First-principles data

Within r²SCAN, CdHg$_{2}$Zn$_{3}$S$_{6}$ (space group #156) is found to have a computed max. energy gap near E$_{F}$ of 0.766 eV and a computed HOMO-LUMO gap of 0.766 eV.